First-principles data

When the (0001) surface of trigonal Ba1 Ir1 O6 Rh1 [P312] (terminated by a half-occupied layer of Ba over 3 O) is calculated with r2SCAN, the surface energy γ is 0.73 J m⁻².

When the (100) surface of monoclinic K3 S11 Ta2 [C2/c] (terminated by K over S and S) is calculated with r2SCAN+rVV10, the surface energy γ is 0.21 J m⁻².

When the (001) surface of alpha-BaZn₂As₂ [Pnma] (terminated by Ba over As) is calculated with r2SCAN, the surface energy γ is 0.71 J m⁻².

When the (10-10) surface of HoPdIn [P-62m] (ending in half a plane of HoPdIn over In) is calculated with r2SCAN, the surface energy γ is 1.33 J m⁻².

We ran r2SCAN on the (100) surface of triclinic Be8 Na6 O11 [P1̄] (terminated by 2 Be over Be) and found that its surface energy γ is 0.90 J m⁻².

When the (100) surface of L12 YPt₃ (terminated by a half-occupied layer of Pt over YPt) is calculated with r2SCAN, the surface energy γ is 2.02 J m⁻².

When the (100) surface of orthorhombic Ag2 Ge1 Se1 Te2 [Cmc2₁] (terminated by Te over Ag) is calculated with r2SCAN+rVV10, the surface energy γ is 0.24 J m⁻².

We ran r2SCAN on the (112) surface of orthorhombic In4 La1 Pd1 [Cmcm] (terminated by In over Pd) and found that its surface energy γ is 0.79 J m⁻².

We ran r2SCAN+U on the (110) surface of Ni2SiO4 [Fd-3m] (ending in half a plane of NiO2 over NiSiO2) and found that its surface energy γ is 2.24 J m⁻².

When the (001) surface of Co5Al4Ge [P4/mmm] (ending in half a plane of Ge over Co) is calculated with r2SCAN, the surface energy γ is 1.67 J m⁻².

We ran r2SCAN on the (110) surface of orthorhombic B3 La1 Mg1 O7 [Cmme] (terminated by a half-occupied layer of BO over O) and found that its surface energy γ is 1.33 J m⁻².

We ran r2SCAN on the (110) surface of cubic In2 O1 Y6 [Fm3̄m] (terminated by a half-occupied layer of Y over Y₂In₂O) and found that its surface energy γ is 1.07 J m⁻².

We ran r2SCAN on the (101̄0) surface of hexagonal Hg1 Pb1 Sr1 [P6₃mc] (terminated by a half-occupied layer of Sr over HgPb) and found that its surface energy γ is 0.72 J m⁻².

We ran r2SCAN on the (100) surface of tetragonal Ge1 Hf1 S1 [P4/nmm] (terminated by a half-occupied layer of Ge1 Hf1 S1 over Ge1 Hf1 S1) and found that its surface energy γ is 1.24 J m⁻².

When the (001) surface of orthorhombic B2 Li2 Na2 O5 [Cmcm] (terminated by a half-occupied layer of NaO over B) is calculated with r2SCAN, the surface energy γ is 0.82 J m⁻².

When the (110) surface of Y4Al2O9 [P21/c] (ending in O (out of 3 O) over Y, 2 O (out of 3 O) and O) is calculated with r2SCAN, the surface energy γ is 1.28 J m⁻².